Simulation summary

Calculations on Ge1 S2 Sb2 Te2 (R3m) (+3% biaxial strain in the (0001) plane, other dimensions held) with HSE06 hybrid DFT yield a calculated E_gap of 0.80 eV.